First-principles data

Calculations on Mn2ScTaO6 (space group P1) with r²SCAN+U yield a theoretical energy gap of 3.0 eV.

With r²SCAN+rVV10, we obtain for Zr15Ag2Hg2Sb (space group P42/m) a theoretical energy gap of 0.0 eV.

With r²SCAN+rVV10, we obtain for In$_2$Mo$_3$S$_6$W$_3$ (space group P$\bar{6}$) a theoretical energy gap of 0.3 eV.

With HSE, we obtain for LiGeSeS (space group P-1) a theoretical energy gap of 2.2 eV.